{"compound": "TiMn2C2", "space_group": "P-3m1", "method": "DFT-r2SCAN", "cell volume per atom [Å³ per atom]": 10.1}
{"compound": "Pt2ZrSe4", "space_group": "P-3m1", "system": "NM calculation", "method": "r2SCAN+rVV10", "cell volume per atom [Å³ per atom]": 22.4}
{"compound": "Ca4Ni3CoSi8O24", "space_group": "P2", "method": "r2SCAN+U", "cell volume per atom [Å³ per atom]": 11.0}
{"compound": "MgReF6", "space_group": "R-3", "method": "DFT-r2SCAN", "cell volume per atom [Å³ per atom]": 13.1}
{"compound": "Ga6Se", "space_group": "P-1", "method": "DFT-r2SCAN", "cell volume per atom [Å³ per atom]": 21.8}
{"compound": "Be2PN3", "space_group": "Cmc2_1", "method": "DFT-r2SCAN", "cell volume per atom [Å³ per atom]": 7.8}
{"compound": "CoGaSe3", "space_group": "P3m1", "method": "r2SCAN+rVV10", "cell volume per atom [Å³ per atom]": 20.3}
{"compound": "Mo7B2", "space_group": "P-4m2", "method": "DFT-r2SCAN", "cell volume per atom [Å³ per atom]": 13.3}